With harmonic transition-state theory on optB88-vdW//rev-vdW-DF2, we obtain for the reaction RhCp(CO)2* → Rh(CO)2* + (Cp)* on Rh(211) (remark: the same calculation in rev-vdW-DF2 missed its lab check on barriers; a bond is so stretched that an adsorbate may be little more than its pieces; it probably has a faster way to split; no saddle was found on the path) a log10 of the rate constant of the forward reaction in s⁻¹ at 200 °C of 11.6, a log10 of the rate constant of the forward reaction in s⁻¹ at 300 °C of 12.1 and a log10 of the rate constant of the forward reaction in s⁻¹ at 400 °C of 12.5.